La6As2SeS3 [C2/m] | r²SCAN+rVV10 | interband contribution to ε_2 at 0.5 eV 20 | interband contribution to ε_2 at 0.75 eV 4.5 | interband contribution to ε_2 at 1 eV 1.9 | interband contribution to ε_2 at 1.25 eV 1.2 | interband contribution to ε_2 at 1.5 eV 0.91 | interband contribution to ε_2 at 2 eV 1.3
MgPd3In3 [R-3m] | DFT (r2SCAN) | interband contribution to ε_2 at 0.5 eV 52 | interband contribution to ε_2 at 0.75 eV 17 | interband contribution to ε_2 at 1 eV 8.5 | interband contribution to ε_2 at 1.25 eV 7.8 | interband contribution to ε_2 at 1.5 eV 6.0 | interband contribution to ε_2 at 2 eV 6.3
dhcp Al | DFT (r2SCAN) | interband contribution to ε_2 at 0.5 eV 99 | interband contribution to ε_2 at 0.75 eV 175 | interband contribution to ε_2 at 1 eV 90 | interband contribution to ε_2 at 1.25 eV 69 | interband contribution to ε_2 at 1.5 eV 50 | interband contribution to ε_2 at 2 eV 19
hexagonal BaAu4Zn6 [P-6m2] | DFT (r2SCAN) | interband contribution to ε_2 at 0.5 eV 96 | interband contribution to ε_2 at 0.75 eV 62 | interband contribution to ε_2 at 1 eV 52 | interband contribution to ε_2 at 1.25 eV 39 | interband contribution to ε_2 at 1.5 eV 28 | interband contribution to ε_2 at 2 eV 16
orthorhombic La3ScSe4 [Cmmm] | r²SCAN+rVV10 | interband contribution to ε_2 at 3 eV 1.8 | interband contribution to ε_2 at 5 eV 6.7
AgSbTe [C2/m] | r²SCAN+rVV10 | interband contribution to ε_2 at 3 eV 20 | interband contribution to ε_2 at 5 eV 7.0
La6Ag2Zn [P-3m1] | DFT (r2SCAN) | interband contribution to ε_2 at 3 eV 8.3 | interband contribution to ε_2 at 5 eV 4.7
CaPtP [P-6m2] | DFT (r2SCAN) | interband contribution to ε_2 at 0.5 eV 0.00 | interband contribution to ε_2 at 0.75 eV 0.01 | interband contribution to ε_2 at 1 eV 1.7 | interband contribution to ε_2 at 1.25 eV 22 | interband contribution to ε_2 at 1.5 eV 24 | interband contribution to ε_2 at 2 eV 6.0
tetragonal TiRh5Zn2 [I4/mmm] | DFT (r2SCAN) | interband contribution to ε_2 at 0.5 eV 72 | interband contribution to ε_2 at 0.75 eV 69 | interband contribution to ε_2 at 1 eV 57 | interband contribution to ε_2 at 1.25 eV 59 | interband contribution to ε_2 at 1.5 eV 45 | interband contribution to ε_2 at 2 eV 39
rhombohedral InHfTe2 [R3m] | r²SCAN+rVV10 | interband contribution to ε_2 at 0.5 eV 13 | interband contribution to ε_2 at 0.75 eV 17 | interband contribution to ε_2 at 1 eV 25 | interband contribution to ε_2 at 1.25 eV 20 | interband contribution to ε_2 at 1.5 eV 17 | interband contribution to ε_2 at 2 eV 9.0
tetragonal ZrTiSn [P4/nmm] | DFT (r2SCAN) | interband contribution to ε_2 at 0.5 eV 25 | interband contribution to ε_2 at 0.75 eV 27 | interband contribution to ε_2 at 1 eV 29 | interband contribution to ε_2 at 1.25 eV 27 | interband contribution to ε_2 at 1.5 eV 24 | interband contribution to ε_2 at 2 eV 20
tetragonal La2ScIn3 [P4/mmm] | DFT (r2SCAN) | interband contribution to ε_2 at 0.5 eV 53 | interband contribution to ε_2 at 0.75 eV 42 | interband contribution to ε_2 at 1 eV 38 | interband contribution to ε_2 at 1.25 eV 37 | interband contribution to ε_2 at 1.5 eV 30 | interband contribution to ε_2 at 2 eV 20